Computed values

## hexagonal Ga3MoZr (No. 180)
r²SCAN results
volume: 16.7 Å³/atom

## tetragonal B2CoOs4Sc2W (No. 123)
r²SCAN results
magnetic moment: 0.00 μB/atom